At the transition-state theory on r2SCAN+rVV10 level, the reaction O-H* + Hf(NMe2)4 → O-Hf(NMe2)3* + HNMe2 (Hf(NMe2)4 = tetrakis(dimethylamido)hafnium) at a full inhibitor layer of bis(dimethylamino)dimethylsilane (bound by SiMe2(NMe2)2 + H* → SiC4H12N* + C2H7N; 2.3 per nm²), less one molecule per cell, on hydroxylated monoclinic ZrO2(-111), with 4.5 bridging OH per nm² (1.33 nm² cell, gas at 10 Pa) (remark: not checked against measurements; with estimated vibrations) shows an Arrhenius Ea of the reaction from the adsorbed state at 250 °C of 0.45 eV, a log10(A / s⁻¹) for the reaction from the adsorbed state at 250 °C of 13.1, a log10 of the rate constant from the adsorbed state in s⁻¹ at 250 °C of 8.8, a log10(k_−1/s⁻¹) for the reverse step at 250 °C of 8.5 and a log10 of the probability of reaction per gas-surface collision at 250 °C of 0.0.

According to transition-state theory on HSE06-D3(BJ)//r2SCAN+rVV10, the reaction O-H* + B2H6 → O-B2H5* + H2 on a-Al2O3 (7.2 OH/nm²) (at a gas pressure of 10 Pa, in a 1.11 nm² simulation cell) (remark: r2SCAN+rVV10 missed its lab check on sticking probabilities; a higher saddle may lie on the way; includes a surface proton's move; one patch of a glass that a learned potential made; other bonds change too; the slab has a lower form) has an Arrhenius Ea of the reaction from the adsorbed state at 250 °C of 0.77 eV and a log10 of the rate constant from the adsorbed state in s⁻¹ at 250 °C of 4.3.

According to transition-state theory on rev-vdW-DF2//r2SCAN+rVV10, the reaction [CH3O]* + Ru(EtCp)(dmpd) → dmpd* + [CH3O]Ru(EtCp) (Ru(EtCp)(dmpd) = (2,4-dimethylpentadienyl)(ethylcyclopentadienyl)ruthenium) at a full inhibitor layer of trimethoxy(propyl)silane (bound by Si(nPr)(OMe)3 → SiC5H13O2* + CH3O*; 1.7 per nm²), less one molecule per cell, on TiN(100) (clean surface) (at a gas pressure of 10 Pa, in a 1.78 nm² simulation cell) (remark: not checked against measurements; from a constrained structure, not a true saddle; its electronic state is in doubt; with estimated vibrations) has an Arrhenius Ea of the reaction from the adsorbed state at 250 °C of 2.29 eV, a log10 of the rate constant from the adsorbed state in s⁻¹ at 250 °C of -8.6 and a log10 of the probability of reaction per gas-surface collision at 250 °C of -21.0.

According to transition-state theory on r2SCAN+rVV10, the reaction HfCl4 → HfCl3* + Cl* at a full inhibitor layer of trimethylamine (bound by NMe3 → C3H8N* + ½ H2; 3.4 per nm²) on W (110), bare (at a gas pressure of 10 Pa, in a 1.48 nm² simulation cell) (remark: not checked against measurements; from a constrained structure, not a true saddle; the inhibitors move aside, over an unknown barrier; the top may be a constrained point on the way into the layer; with estimated vibrations) has an Arrhenius Ea of the reaction from the adsorbed state at 250 °C of 0.26 eV, a log10(A / s⁻¹) for the reaction from the adsorbed state at 250 °C of 12.1, a log10 of the rate constant from the adsorbed state in s⁻¹ at 250 °C of 9.7, a log10(k_−1/s⁻¹) for the reverse step at 250 °C of 5.5 and a base-10 logarithm of the per-site forward rate in s⁻¹ at 250 °C, assuming no reverse reaction of 1.2.

At the transition-state theory on rev-vdW-DF2//r2SCAN+rVV10 level, the reaction HfI4 → HfI3* + I* at a full inhibitor layer of ethanol (bound by EtOH → C2H5O* + ½ H2; 5.7 per nm²), less one molecule per cell, on bare Ru(0001) (1.57 nm² cell, gas at 10 Pa) (remark: not checked against measurements; from a constrained structure, not a true saddle; the inhibitors move aside, over an unknown barrier; the rate leaves out the wait in a deeper state, so may be far too fast; the top may be a constrained point on the way into the layer; with estimated vibrations) shows an Arrhenius Ea of the reaction from the adsorbed state at 250 °C of 0.08 eV, a log10 of the rate constant from the adsorbed state in s⁻¹ at 250 °C of 11.3, a log10(k_−1/s⁻¹) for the reverse step at 250 °C of -11.9 and a log10 of the probability of reaction per gas-surface collision at 250 °C of -3.5.

According to transition-state theory on r2SCAN+rVV10, the reaction O-H* + Hf(MeCp)2Me(OMe) → O-Hf(MeCp)2Me* + MeOH (Hf(MeCp)2Me(OMe) = methoxo(methyl)bis(methylcyclopentadienyl)hafnium) at a full inhibitor layer of acetic acid (bound by AcOH + OH* → C2H3O2* + H2O; 6.7 per nm²), less one molecule per cell, on a-HfO2 (6.7 OH/nm²) (at a gas pressure of 10 Pa, in a 1.19 nm² simulation cell) (remark: not checked against measurements; a surface atom is drawn up, over an unknown barrier; an unconfirmed saddle; one patch of a glass that a learned potential made; with estimated vibrations) has an Arrhenius Ea of the reaction from the adsorbed state at 250 °C of 1.35 eV, a log10(A / s⁻¹) for the reaction from the adsorbed state at 250 °C of 10.8, a log10 of the rate constant from the adsorbed state in s⁻¹ at 250 °C of -2.2, a log10(k_−1/s⁻¹) for the reverse step at 250 °C of 7.5 and a log10 of the probability of reaction per gas-surface collision at 250 °C of -14.9.

At the transition-state theory on HSE06-D3(BJ)//r2SCAN+rVV10 level, the reaction [C5H9O2]* + MoCl5 → Cl* + [C5H9O2]MoCl4 at a full inhibitor layer of pivalic acid (bound by tBuCOOH + OH* → C5H9O2* + H2O; 2.8 per nm²) on a-SiO2 (4.1 OH/nm²) (at a gas pressure of 10 Pa, in a 1.45 nm² simulation cell) (remark: not checked against measurements; an unconfirmed saddle; one patch of a glass that a learned potential made; the slab has a lower form; with estimated vibrations) shows an Arrhenius Ea of the reaction from the adsorbed state at 400 °C of 1.12 eV, a log10 of the rate constant from the adsorbed state in s⁻¹ at 400 °C of 4.8, a log10(k_−1/s⁻¹) for the reverse step at 400 °C of 6.3 and a log10 of the probability of reaction per gas-surface collision at 400 °C of -6.0.

According to transition-state theory on optB88-vdW//r2SCAN+rVV10, the reaction aniline → NHPh* + H* (by N-H scission) on a-InGaZnO4 (6.9 OH/nm²) (at a gas pressure of 10 Pa, in a 1.16 nm² simulation cell) (remark: r2SCAN+rVV10 missed its lab check on sticking probabilities; one patch of a glass that a learned potential made; the slab has a lower form; with estimated vibrations) has an Arrhenius Ea of the reaction from the adsorbed state at 250 °C of 0.41 eV, a log10 of the rate constant from the adsorbed state in s⁻¹ at 250 °C of 9.4, a log10(k_−1/s⁻¹) for the reverse step at 250 °C of 7.1 and a base-10 logarithm of the per-site forward rate in s⁻¹ at 250 °C, assuming no reverse reaction of 4.3.

At the transition-state theory on HSE06-D3(BJ)//r2SCAN+rVV10 level, the reaction [C2H2O2]H* + RuO4 → [C2H2O2]ORuO2(OH)* at a full inhibitor layer of acetic acid (bound by AcOH + NH2* → C2H3O2* + NH3; 4.3 per nm²), less one molecule per cell, on amorphous Si3N4 film surface with NH2 and NH site densities of 4.3 and 4.3 nm⁻², respectively (at a gas pressure of 10 Pa, in a 1.16 nm² simulation cell) (remark: not checked against measurements; its edge-sharing tetrahedra may be unusually reactive; its electronic state is in doubt; one patch of a glass that a learned potential made; the slab has a lower form; with estimated vibrations) shows an Arrhenius Ea of the reaction from the adsorbed state at 250 °C of 1.19 eV, a log10 of the rate constant from the adsorbed state in s⁻¹ at 250 °C of 0.4, a log10(k_−1/s⁻¹) for the reverse step at 250 °C of -9.7 and a log10 of the probability of reaction per gas-surface collision at 250 °C of -10.1.

According to transition-state theory on optB88-vdW//r2SCAN+rVV10, the reaction SiMe2(NMe2)2 → SiMe2(NMe2)* + NMe2* (with further changes of bonds; SiMe2(NMe2)2 = bis(dimethylamino)dimethylsilane) on clean C54-TiSi2(001) (at a gas pressure of 10 Pa, in a 1.57 nm² simulation cell) (remark: r2SCAN+rVV10 missed its lab check on sticking probabilities; a lower path may exist; other bonds change too; the slab has a lower form) has an Arrhenius Ea of the reaction from the adsorbed state at 250 °C of 0.42 eV, a log10 of the rate constant from the adsorbed state in s⁻¹ at 250 °C of 7.1, a log10(k_−1/s⁻¹) for the reverse step at 250 °C of 1.1 and a base-10 logarithm of the per-site forward rate in s⁻¹ at 250 °C, assuming no reverse reaction of 3.5.

According to transition-state theory on r2SCAN+rVV10, the reaction Si-H* + HfCpCl3 → Si-Cl* + HfH(C5H5)Cl2 (HfCpCl3 = trichloro(cyclopentadienyl)hafnium) on H-terminated Si(100)-(2×1), one H per surface dimer atom (at a gas pressure of 10 Pa, in a 1.18 nm² simulation cell) (remark: this method missed its lab check on sticking probabilities) has an Arrhenius Ea of the reaction from the adsorbed state at 250 °C of 1.17 eV, a log10(A / s⁻¹) for the reaction from the adsorbed state at 250 °C of 11.9, a log10 of the rate constant from the adsorbed state in s⁻¹ at 250 °C of 0.5, a log10(k_−1/s⁻¹) for the reverse step at 250 °C of 9.8 and a log10 of the probability of reaction per gas-surface collision at 250 °C of -13.5.

According to transition-state theory on optB88-vdW//r2SCAN+rVV10, the reaction Hf(NMe2)4 → C8H23HfN4* + H* (by C-H scission; Hf(NMe2)4 = tetrakis(dimethylamido)hafnium) at a full inhibitor layer of pyridine (bound by pyridine → C5H4N* + ½ H2; 4.6 per nm²) on Mo (110), bare (at a gas pressure of 10 Pa, in a 1.54 nm² simulation cell) (remark: not checked against measurements; with estimated vibrations) has an Arrhenius Ea of the reaction from the adsorbed state at 250 °C of 2.04 eV, a log10 of the rate constant from the adsorbed state in s⁻¹ at 250 °C of -10.6 and a log10 of the probability of reaction per gas-surface collision at 250 °C of -22.3.

According to transition-state theory on optB88-vdW//r2SCAN+rVV10, the reaction RuO4 → RuO3* + O* at a full inhibitor layer of ethanol (bound by EtOH → C2H5O* + ½ H2; 4.7 per nm²), less one molecule per cell, on Cu (111), bare (at a gas pressure of 10 Pa, in a 1.48 nm² simulation cell) (remark: not checked against measurements; an unconfirmed saddle; its electronic state is in doubt; the inhibitors move aside, over an unknown barrier; with estimated vibrations) has an Arrhenius Ea of the reaction from the adsorbed state at 250 °C of 0.58 eV, a log10 of the rate constant from the adsorbed state in s⁻¹ at 250 °C of 7.6, a log10(k_−1/s⁻¹) for the reverse step at 250 °C of 9.6 and a base-10 logarithm of the per-site forward rate in s⁻¹ at 250 °C, assuming no reverse reaction of 4.3.

At the transition-state theory on r2SCAN+rVV10 level, the reaction Ru(tmm)(CO)3 → Ru(tmm)(CO)2* + CO (Ru(tmm)(CO)3 = tricarbonyl(trimethylenemethane)ruthenium) at a full inhibitor layer of acetic acid (bound by AcOH + OH* → C2H3O2* + H2O; 4.1 per nm²) on model native oxide of Mo: a-MoO3, 4.1 OH nm⁻² (at a gas pressure of 10 Pa, in a 1.46 nm² simulation cell) (remark: not checked against measurements; a structure isn't fully relaxed; from a constrained structure, not a true saddle; one patch of a glass that a learned potential made; the reference layer relaxed to a lower form; with estimated vibrations) shows an Arrhenius Ea of the reaction from the adsorbed state at 250 °C of 1.77 eV, a log10(A / s⁻¹) for the reaction from the adsorbed state at 250 °C of 13.5, a log10 of the rate constant from the adsorbed state in s⁻¹ at 250 °C of -3.6 and a log10(k_−1/s⁻¹) for the reverse step at 250 °C of 6.7.

According to transition-state theory on rev-vdW-DF2//r2SCAN+rVV10, the reaction MoO2(acac)2 → MoO2(acac)* + acac* (MoO2(acac)2 = bis(acetylacetonato)dioxomolybdenum) on a-WO3 with 4.1 OH/nm² (W native oxide model) (at a gas pressure of 10 Pa, in a 1.46 nm² simulation cell) (remark: this method missed its lab check on sticking probabilities; from a constrained structure, not a true saddle; one patch of a glass that a learned potential made; with estimated vibrations) has an Arrhenius Ea of the reaction from the adsorbed state at 250 °C of 1.74 eV, a log10 of the rate constant from the adsorbed state in s⁻¹ at 250 °C of -5.7, a log10(k_−1/s⁻¹) for the reverse step at 250 °C of -7.6 and a log10 of the probability of reaction per gas-surface collision at 250 °C of -13.5.

According to transition-state theory on r2SCAN+rVV10, the reaction N-H* + MoO2(acac)2 → N-MoO(OH)(acac)2* (MoO2(acac)2 = bis(acetylacetonato)dioxomolybdenum) on NH2/NH3-terminated AlN(0001), with NH2 on 3/4 and NH3 on 1/4 of the topmost Al atoms (at a gas pressure of 10 Pa, in a 1.00 nm² simulation cell) (remark: this method missed its lab check on sticking probabilities; a higher saddle may lie on the way; crowded by its periodic images; other bonds change too; the polar slab has an unscreened field; with estimated vibrations) has an Arrhenius Ea of the reaction from the adsorbed state at 250 °C of 1.23 eV, a log10(A / s⁻¹) for the reaction from the adsorbed state at 250 °C of 11.1, a log10 of the rate constant from the adsorbed state in s⁻¹ at 250 °C of -0.8, a log10(k_−1/s⁻¹) for the reverse step at 250 °C of 4.7 and a base-10 logarithm of the per-site forward rate in s⁻¹ at 250 °C, assuming no reverse reaction of -6.8.